DFT results

When the initial uptake of MoCl5 after the inhibitor ethanol (100 Pa; a layer with a one-molecule gap in each cell wherever it stays) on clean Mo(110) vs. AlN(0001) with 75% of the top-layer Al atoms capped by NH<sub>2</sub> and the other 25% by NH<sub>3</sub> (precursor at 10 Pa) is calculated with transition-state theory on rev-vdW-DF2//r²SCAN+rVV10 (no better than guessing on published processes) (remark: this method missed its lab check on sticking probabilities; first steps on ideal surfaces, not a film's selectivity; this approach missed its lab check on selectivity; uptake on AlN may be too low; uptake on Mo(110) is rough), the log10 of the uptake selectivity for Mo(110) over AlN (ratio of rates) at 250 °C is 4.6, the log10 of the uptake selectivity for Mo(110) over AlN (ratio of rates) at 400 °C is 4.7 and the log10 of the uptake selectivity for Mo(110) over AlN (ratio of rates) at 550 °C is 4.7.